First-principles data

1. Hf3ZrO8 [P-42m], yttrium substitutional on zirconium (Y_Zr), 1-in-4 replacement: PBEsol energy of substitution 2.28 eV
2. Al4P3Sb [P1], Si substituting for P (site 2 of 3), 1 in 12: LDA (remark: doubtful: it includes the strain energy of another functional's geometry) energy of substitution 2.16 eV
3. NbSnS2Se2 [P3m1], nitrogen substitutional on sulfur (N_S) (next to 3 Nb), 1-in-8 replacement: PET-MAD-S 1.6 (machine-learned potential) (remark: doubtful: it includes the strain energy of another functional's geometry) energy of substitution 0.56 eV
4. EuF2 [Fm-3m], S substituting for F, 1 in 16: SevenNet-l3i5 (machine-learned potential) energy of substitution 3.43 eV
5. hexagonal zinc indium sulfide [P6_3mc], copper substitutional on zinc (Cu_Zn), 1-in-6 replacement: PBE+D3(BJ) energy of substitution 1.79 eV
6. LiPt6Pd [P4/mmm], cadmium substitutional on lithium (Cd_Li), 1-in-4 replacement: PBE (remark: doubtful) energy of substitution 1.08 eV
7. CaCuP [P6_3/mmc], sulfur substitutional on phosphorus (S_P), 1-in-8 replacement: PET-OMAD-S (machine-learned potential) energy of substitution -0.55 eV
8. niobium, tin on a lattice site (Sn_Nb), 1-in-32 replacement: PBE energy of substitution -0.66 eV